Relaxed structures from a DFT study of CH3C(CH2)NCCH3 adsorbed on Co/Si-terminated CoSi2(110)

They can include metastable forms and reference structures, such as a clean host or a free molecule. Learned potentials proposed many of the starting structures, and made any amorphous part.

A slab (C5Co30H8NSi60), relaxed in rev-vdW-DF2 with the first 54 atoms held:
104
Lattice="11.3475 0 0 -3.7825 10.6985 0 0 0 25" pbc="T T F"
Co 0 0 6
Si 6.935 0.446 6
Si 9.456 1.337 6
Co 5.043 1.783 6
Si 0.63 2.229 6
Si 3.152 3.12 6
Co -1.261 3.566 6
Si 5.674 4.012 6
Si 8.195 4.904 6
Co 3.783 5.349 6
Si -0.63 5.795 6
Si 1.891 6.687 6
Co -2.522 7.132 6
Si 4.413 7.578 6
Si 6.935 8.47 6
Co 2.522 8.915 6
Si -1.891 9.361 6
Si 0.63 10.253 6
Si 1.261 0.446 7.891
Co 8.195 0.892 7.891
Si 3.783 1.337 7.891
Si 6.304 2.229 7.891
Co 1.891 2.675 7.891
Si 8.826 3.12 7.891
Si 0 4.012 7.891
Co 6.935 4.458 7.891
Si 2.522 4.904 7.891
Si 5.043 5.795 7.891
Co 0.63 6.241 7.891
Si 7.565 6.687 7.891
Si -1.261 7.578 7.891
Co 5.674 8.024 7.891
Si 1.261 8.47 7.891
Si 3.782 9.361 7.891
Co -0.63 9.807 7.891
Si 6.304 10.253 7.891
Co 0 0 9.783
Si 6.935 0.446 9.783
Si 9.456 1.337 9.783
Co 5.043 1.783 9.783
Si 0.63 2.229 9.783
Si 3.152 3.12 9.783
Co -1.261 3.566 9.783
Si 5.674 4.012 9.783
Si 8.195 4.904 9.783
Co 3.783 5.349 9.783
Si -0.63 5.795 9.783
Si 1.891 6.687 9.783
Co -2.522 7.132 9.783
Si 4.413 7.578 9.783
Si 6.935 8.47 9.783
Co 2.522 8.915 9.783
Si -1.891 9.361 9.783
Si 0.63 10.253 9.783
Co 8.171 0.9 11.6
Co 1.909 2.679 11.6
Co 6.929 4.453 11.635
Si 7.537 6.654 11.635
Co 5.7 8.025 11.607
Si 3.836 9.372 11.602
Si 1.262 0.457 11.692
Si 3.777 1.353 11.677
Si 6.276 2.233 11.69
Si 8.792 3.102 11.65
Si 0.001 3.974 11.701
Si 2.527 4.896 11.688
Si 5.033 5.803 11.698
Si -1.284 7.566 11.713
Si 1.298 8.47 11.722
Si 6.291 10.274 11.677
Co 0.59 6.22 11.792
Co -0.602 9.791 11.761
Co 5.002 1.793 13.541
Co 10.067 3.267 13.495
Si 5.657 4.021 13.53
Si -0.827 5.586 13.541
Si 1.921 6.8 13.545
Co 8.688 7.087 13.483
Co 2.726 8.981 13.52
Si -2.083 9.331 13.468
Co 11.251 0.134 13.556
Si 6.901 0.53 13.55
Si 0.802 2.264 13.559
Si 3.134 3.151 13.575
Si 8.177 4.77 13.599
Co 3.761 5.393 13.563
Si 4.489 7.603 13.559
Si 6.867 8.539 13.571
Si 9.195 1.165 13.671
Si 0.642 10.251 13.668
N 0.938 7.623 14.94
C 1.333 9.018 14.958
H 0.799 5.025 15.401
C -0.145 5.595 15.412
C 0.028 7.02 15.674
H -0.888 5.112 16.056
H 2.175 10.55 16.228
H -0.967 8.813 16.346
C 1.833 9.509 16.304
H -1.876 7.287 16.58
C -0.879 7.75 16.605
H 2.684 8.895 16.646
H 1.055 9.471 17.086
H -0.501 7.663 17.638

A slab (C5Co30H8NSi60), relaxed in rev-vdW-DF2 with the first 54 atoms held:
104
Lattice="11.3475 0 0 -3.7825 10.6985 0 0 0 25" pbc="T T F"
Co 0 0 6
Si 6.935 0.446 6
Si 9.456 1.337 6
Co 5.043 1.783 6
Si 0.63 2.229 6
Si 3.152 3.12 6
Co -1.261 3.566 6
Si 5.674 4.012 6
Si 8.195 4.904 6
Co 3.783 5.349 6
Si -0.63 5.795 6
Si 1.891 6.687 6
Co -2.522 7.132 6
Si 4.413 7.578 6
Si 6.935 8.47 6
Co 2.522 8.915 6
Si -1.891 9.361 6
Si 0.63 10.253 6
Si 1.261 0.446 7.891
Co 8.195 0.892 7.891
Si 3.783 1.337 7.891
Si 6.304 2.229 7.891
Co 1.891 2.675 7.891
Si 8.826 3.12 7.891
Si 0 4.012 7.891
Co 6.935 4.458 7.891
Si 2.522 4.904 7.891
Si 5.043 5.795 7.891
Co 0.63 6.241 7.891
Si 7.565 6.687 7.891
Si -1.261 7.578 7.891
Co 5.674 8.024 7.891
Si 1.261 8.47 7.891
Si 3.782 9.361 7.891
Co -0.63 9.807 7.891
Si 6.304 10.253 7.891
Co 0 0 9.783
Si 6.935 0.446 9.783
Si 9.456 1.337 9.783
Co 5.043 1.783 9.783
Si 0.63 2.229 9.783
Si 3.152 3.12 9.783
Co -1.261 3.566 9.783
Si 5.674 4.012 9.783
Si 8.195 4.904 9.783
Co 3.783 5.349 9.783
Si -0.63 5.795 9.783
Si 1.891 6.687 9.783
Co -2.522 7.132 9.783
Si 4.413 7.578 9.783
Si 6.935 8.47 9.783
Co 2.522 8.915 9.783
Si -1.891 9.361 9.783
Si 0.63 10.253 9.783
Co 8.15 0.875 11.597
Co 1.937 2.701 11.595
Co 6.969 4.477 11.638
Co 5.726 8.014 11.639
Si 1.237 0.533 11.652
Si 3.792 1.333 11.722
Si 6.281 2.244 11.705
Si 8.792 3.085 11.651
Si 0.019 3.958 11.68
Si 2.568 4.899 11.699
Si 5.076 5.798 11.694
Si -1.246 7.586 11.673
Si 1.226 8.482 11.696
Si 3.8 9.328 11.676
Co -0.673 9.821 11.662
Si 6.256 10.255 11.653
Co 0.592 6.199 11.753
Si 7.636 6.703 11.77
Si 2.046 6.699 13.391
Co 11.134 0.297 13.483
Co 10.103 3.207 13.477
Co 2.572 8.886 13.512
Si -2.154 9.599 13.454
Si 6.856 0.426 13.57
Co 5.026 1.802 13.558
Si 0.846 2.317 13.603
Si 3.138 3.129 13.569
Si 5.788 4.022 13.574
Si 8.254 4.843 13.573
Co 3.87 5.342 13.578
Si -0.696 5.491 13.606
Co -2.352 7.217 13.61
Si 4.516 7.588 13.581
Si 6.933 8.581 13.591
Si 0.573 10.162 13.642
Si 9.064 1.202 13.743
N -0.942 8.002 14.914
C -0.885 9.471 14.878
C -0.247 5.797 15.469
C -0.115 7.269 15.619
H 0.639 5.251 15.822
H 2.448 0.571 15.965
H -1.13 5.414 16.015
H 1.283 8.812 16.238
C -1.143 10.207 16.181
H 1.763 7.142 16.648
C 0.912 7.83 16.56
H -2.041 9.798 16.677
H -0.305 10.158 16.892
H 0.468 7.94 17.566

A slab (C5Co30H8NSi60), relaxed in rev-vdW-DF2 with the first 54 atoms held:
104
Lattice="11.3475 0 0 -3.7825 10.6985 0 0 0 25" pbc="T T F"
Co 0 0 6
Si 6.935 0.446 6
Si 9.456 1.337 6
Co 5.043 1.783 6
Si 0.63 2.229 6
Si 3.152 3.12 6
Co -1.261 3.566 6
Si 5.674 4.012 6
Si 8.195 4.904 6
Co 3.783 5.349 6
Si -0.63 5.795 6
Si 1.891 6.687 6
Co -2.522 7.132 6
Si 4.413 7.578 6
Si 6.935 8.47 6
Co 2.522 8.915 6
Si -1.891 9.361 6
Si 0.63 10.253 6
Si 1.261 0.446 7.891
Co 8.195 0.892 7.891
Si 3.783 1.337 7.891
Si 6.304 2.229 7.891
Co 1.891 2.675 7.891
Si 8.826 3.12 7.891
Si 0 4.012 7.891
Co 6.935 4.458 7.891
Si 2.522 4.904 7.891
Si 5.043 5.795 7.891
Co 0.63 6.241 7.891
Si 7.565 6.687 7.891
Si -1.261 7.578 7.891
Co 5.674 8.024 7.891
Si 1.261 8.47 7.891
Si 3.782 9.361 7.891
Co -0.63 9.807 7.891
Si 6.304 10.253 7.891
Co 0 0 9.783
Si 6.935 0.446 9.783
Si 9.456 1.337 9.783
Co 5.043 1.783 9.783
Si 0.63 2.229 9.783
Si 3.152 3.12 9.783
Co -1.261 3.566 9.783
Si 5.674 4.012 9.783
Si 8.195 4.904 9.783
Co 3.783 5.349 9.783
Si -0.63 5.795 9.783
Si 1.891 6.687 9.783
Co -2.522 7.132 9.783
Si 4.413 7.578 9.783
Si 6.935 8.47 9.783
Co 2.522 8.915 9.783
Si -1.891 9.361 9.783
Si 0.63 10.253 9.783
Co 8.178 0.875 11.608
Co 1.885 2.655 11.621
Co 6.981 4.476 11.62
Si 5.08 5.805 11.646
Co 5.62 8.061 11.625
Si 1.242 0.449 11.699
Si 3.78 1.383 11.663
Si 6.319 2.251 11.67
Si 8.826 3.095 11.678
Si -0.009 3.979 11.702
Si 2.54 4.85 11.663
Co 0.618 6.211 11.732
Si 7.519 6.714 11.652
Si -1.27 7.562 11.705
Si 1.271 8.459 11.716
Co -0.607 9.805 11.743
Si 6.299 10.273 11.697
Si 3.72 9.369 11.767
Si 2.048 6.663 13.394
Si -2.062 9.334 13.444
Si 0.767 10.38 13.43
Co 5.066 1.851 13.519
Si 0.688 2.254 13.54
Si 3.163 3.145 13.521
Co 10.059 3.442 13.536
Co 3.881 5.348 13.477
Co 8.699 7.148 13.499
Co 11.297 0.05 13.584
Si 6.985 0.529 13.586
Si 9.338 1.269 13.571
Si 5.775 4.052 13.552
Si 8.195 4.854 13.62
Si -0.778 5.71 13.557
Si 4.424 7.607 13.588
Si 6.837 8.502 13.567
Co 2.485 8.965 13.762
N 1.188 6.876 14.958
C -0.047 6.428 15.155
H -0.017 9.119 15.262
C 1.076 9.297 15.322
C 1.857 8.08 15.481
H 1.328 10.116 16.004
H -1.81 6.395 16.388
H 3.48 7.043 16.45
C -0.734 6.592 16.473
C 2.783 7.87 16.648
H 3.366 8.78 16.847
H -0.588 7.596 16.903
H -0.304 5.866 17.187
H 2.204 7.616 17.555

A slab (C5Co30H8NSi60), relaxed in rev-vdW-DF2 with the first 54 atoms held:
104
Lattice="11.3475 0 0 -3.7825 10.6985 0 0 0 25" pbc="T T F"
Co 0 0 6
Si 6.935 0.446 6
Si 9.456 1.337 6
Co 5.043 1.783 6
Si 0.63 2.229 6
Si 3.152 3.12 6
Co -1.261 3.566 6
Si 5.674 4.012 6
Si 8.195 4.904 6
Co 3.783 5.349 6
Si -0.63 5.795 6
Si 1.891 6.687 6
Co -2.522 7.132 6
Si 4.413 7.578 6
Si 6.935 8.47 6
Co 2.522 8.915 6
Si -1.891 9.361 6
Si 0.63 10.253 6
Si 1.261 0.446 7.891
Co 8.195 0.892 7.891
Si 3.783 1.337 7.891
Si 6.304 2.229 7.891
Co 1.891 2.675 7.891
Si 8.826 3.12 7.891
Si 0 4.012 7.891
Co 6.935 4.458 7.891
Si 2.522 4.904 7.891
Si 5.043 5.795 7.891
Co 0.63 6.241 7.891
Si 7.565 6.687 7.891
Si -1.261 7.578 7.891
Co 5.674 8.024 7.891
Si 1.261 8.47 7.891
Si 3.782 9.361 7.891
Co -0.63 9.807 7.891
Si 6.304 10.253 7.891
Co 0 0 9.783
Si 6.935 0.446 9.783
Si 9.456 1.337 9.783
Co 5.043 1.783 9.783
Si 0.63 2.229 9.783
Si 3.152 3.12 9.783
Co -1.261 3.566 9.783
Si 5.674 4.012 9.783
Si 8.195 4.904 9.783
Co 3.783 5.349 9.783
Si -0.63 5.795 9.783
Si 1.891 6.687 9.783
Co -2.522 7.132 9.783
Si 4.413 7.578 9.783
Si 6.935 8.47 9.783
Co 2.522 8.915 9.783
Si -1.891 9.361 9.783
Si 0.63 10.253 9.783
Co 8.163 0.896 11.64
Co 1.872 2.652 11.58
Co 6.949 4.464 11.596
Si 7.564 6.68 11.65
Co 5.693 8.051 11.629
Si 3.78 1.362 11.713
Si 6.293 2.25 11.694
Si 8.833 3.118 11.692
Si -0.019 3.996 11.692
Si 2.548 4.87 11.696
Si 5.057 5.798 11.686
Co 0.655 6.215 11.673
Si -1.232 7.553 11.661
Si 1.268 8.454 11.685
Si 3.799 9.375 11.662
Si 1.199 0.442 11.759
Co -0.625 9.818 11.757
Si 6.304 10.305 11.753
Si 0.654 2.286 13.501
Si 8.206 4.892 13.549
Si -0.694 5.789 13.51
Si 2.011 6.688 13.497
Co 8.782 7.14 13.494
Si 6.908 8.504 13.523
Co 2.605 8.918 13.497
Si -1.974 9.329 13.47
Si 6.881 0.537 13.634
Si 9.277 1.34 13.592
Co 5.007 2.001 13.556
Si 2.968 3.088 13.574
Co 10.077 3.525 13.568
Si 5.884 4.117 13.599
Co 3.859 5.232 13.565
Si 4.453 7.514 13.567
Si 0.756 10.32 13.552
Co 11.229 0.098 13.819
N -1.513 10.25 15.022
C -0.225 10.581 15.154
C 1.103 0.134 15.634
C 7.508 10.017 15.746
H 7.634 8.934 15.841
H 1.94 2.092 16.127
H 6.69 10.418 16.348
H 5.239 0.183 16.422
C 4.159 0.387 16.435
C 1.244 1.343 16.522
H 4.04 1.471 16.583
H 0.26 1.82 16.631
H -0.072 10.571 17.299
H 1.582 1.038 17.527

A slab (C5Co30H8NSi60), relaxed in rev-vdW-DF2 with the first 54 atoms held:
104
Lattice="11.3475 0 0 -3.7825 10.6985 0 0 0 25" pbc="T T F"
Co 0 0 6
Si 6.935 0.446 6
Si 9.456 1.337 6
Co 5.043 1.783 6
Si 0.63 2.229 6
Si 3.152 3.12 6
Co -1.261 3.566 6
Si 5.674 4.012 6
Si 8.195 4.904 6
Co 3.783 5.349 6
Si -0.63 5.795 6
Si 1.891 6.687 6
Co -2.522 7.132 6
Si 4.413 7.578 6
Si 6.935 8.47 6
Co 2.522 8.915 6
Si -1.891 9.361 6
Si 0.63 10.253 6
Si 1.261 0.446 7.891
Co 8.195 0.892 7.891
Si 3.783 1.337 7.891
Si 6.304 2.229 7.891
Co 1.891 2.675 7.891
Si 8.826 3.12 7.891
Si 0 4.012 7.891
Co 6.935 4.458 7.891
Si 2.522 4.904 7.891
Si 5.043 5.795 7.891
Co 0.63 6.241 7.891
Si 7.565 6.687 7.891
Si -1.261 7.578 7.891
Co 5.674 8.024 7.891
Si 1.261 8.47 7.891
Si 3.782 9.361 7.891
Co -0.63 9.807 7.891
Si 6.304 10.253 7.891
Co 0 0 9.783
Si 6.935 0.446 9.783
Si 9.456 1.337 9.783
Co 5.043 1.783 9.783
Si 0.63 2.229 9.783
Si 3.152 3.12 9.783
Co -1.261 3.566 9.783
Si 5.674 4.012 9.783
Si 8.195 4.904 9.783
Co 3.783 5.349 9.783
Si -0.63 5.795 9.783
Si 1.891 6.687 9.783
Co -2.522 7.132 9.783
Si 4.413 7.578 9.783
Si 6.935 8.47 9.783
Co 2.522 8.915 9.783
Si -1.891 9.361 9.783
Si 0.63 10.253 9.783
Co 8.169 0.876 11.624
Co 1.888 2.689 11.624
Co 6.949 4.445 11.614
Co 5.695 8.005 11.625
Si 3.816 9.351 11.646
Si 1.247 0.483 11.677
Si 3.785 1.372 11.697
Si 6.308 2.232 11.678
Si 8.818 3.099 11.669
Si -0.003 3.996 11.685
Si 2.534 4.894 11.687
Si 5.051 5.779 11.69
Co 0.607 6.245 11.747
Si 7.558 6.657 11.66
Si 1.263 8.487 11.703
Co -0.621 9.832 11.73
Si 6.287 10.247 11.668
Si -1.297 7.561 11.753
Si 2.066 6.722 13.408
Si -2.004 9.333 13.438
Co 11.289 0.003 13.516
Co 5.073 1.896 13.536
Si 0.64 2.216 13.543
Si 3.108 3.104 13.532
Co 10.067 3.493 13.508
Co 2.651 8.906 13.497
Si 0.774 10.34 13.546
Si 6.94 0.491 13.602
Si 9.385 1.298 13.551
Si 5.782 4.073 13.555
Si 8.189 4.872 13.556
Co 3.83 5.308 13.572
Si -0.682 5.719 13.596
Co 8.711 7.101 13.634
Si 4.494 7.548 13.565
Si 6.889 8.481 13.564
N -1.037 8.942 14.912
C 0.16 9.479 15.118
C -1.631 7.649 15.348
C -0.632 6.5 15.386
H 0.389 6.766 15.709
H -1.008 5.713 16.058
H 1.939 9.648 16.32
C 0.888 9.348 16.417
H 8.133 8.646 16.453
C -2.519 7.802 16.57
H 8.239 6.889 16.736
H 0.842 8.333 16.842
H 0.404 10.022 17.148
H -1.904 7.984 17.473
